First-principles data

According to GGA-PBE, an orthorhombic HfZr2CN2(010) slab in Imm2, #44 (9.2 Å film) has a work function of 2.47 eV. According to rev-vdW-DF2, a tetragonal Co2ZrSi2(100) slab in I4/mmm, #139 (5.6 Å film) has a work function of 4.70 eV.